Task: estimate the PBEsol result for fcc Ir (Fm-3m).
Answer: a 3.833 Å, mass per unit volume 22.67 g/cm3, average nearest-neighbor distance ⟨d_NN⟩ 2.711 Å and shortest distance between iridium and a neighbouring atom 2.711 Å
Experimentally, it has a = 3.839 Å (fcc, 298 K) and a density of 22.5 g/cm³ (fcc, 293 K).

Q: What does LDA give for PdSe2 (Pa-3)?
A: The incompressibility is 107 GPa.